DFT results

Q: What does HSE06 give for Ga5NiLu [P4/mmm] ((001) biaxial strain, ε = +1.5%)?
A: The average volume per atom is 17.3 Å^3/atom.

Task: estimate the r²SCAN result for Al8P7As [Fmm2].
Answer: average volume per atom 20.8 Å^3/atom

Q: What does HSE06 give for Al5Cu4Ir [C2/m]?
A: The average volume per atom is 14.2 Å^3/atom.

Q: What does SCAN give for AgYTe2 [P-3m1]?
A: The average volume per atom is 28.5 Å^3/atom.